DFT results

Compound  Symmetry  Functional  Lattice thermal conductivity along the a axis at 300 K from the Boltzmann transport equation with r2SCAN [W/m·K]  Phonon thermal conductivity along b at 300 K from r²SCAN Boltzmann transport calculations [W/m·K]  c-axis lattice thermal conductivity at 300 K from the Boltzmann transport equation with r2SCAN [W/m·K]  Cutoff MFP giving half of the total lattice thermal conductivity at 300 K by the BTE with the r2SCAN meta-GGA [nm]  κ$_L$ (avg., isotopically pure, 300 K, r2SCAN-BTE) [W/m·K]  4-phonon to total scattering rate ratio for heat-carrying modes (phonon BTE, r2SCAN, 300 K) [%]
PdSeS  P2$_1$2$_1$2$_1$  r²SCAN+rVV10  16.67  19.90  2.16  78.6  13.42  10.0